{"formula": "free-standing (110)-cut membrane of rutile-structured TiO2 (P42/mnm) comprising 6 cationic layers", "case": "2x1 cell, bare film, Ce-doped at 1 Ti sites, cell area 38 Å², dopants in the central layers", "xc": "r2SCAN+rVV10", "remark": "not checked against measurements", "avg. effective CN of Ce": 5.8, "average bond length around cerium [angstrom]": 2.163, "mean net atomic charge of Ce from Bader analysis [e]": 2.38, "avg. bond-vector change (far from dopants) [angstrom]": 0.01}